DFT results

Task: estimate the r²SCAN+rVV10//rev-vdW-DF2 result for cleavage of hydrogen from surface-bound Mo(OH)Cl₄, with MoOCl₄ and H both staying adsorbed, on Mo₅Si₃(110) terminated by silicon (remark: this method puts whole depositions too far uphill).
Answer: reaction energy (each species adsorbed separately) -0.09 eV